Calculated properties

Q: What does PET-MAD-S 1.6 (machine-learned potential) give for SnMgCs₂Te₄ [I4̄2m]?
A: The bulk modulus B0 is 17 GPa.

Q: What does r²SCAN give for CoRhMnSi [F4̄3m]?
A: The bulk modulus B0 is 222 GPa.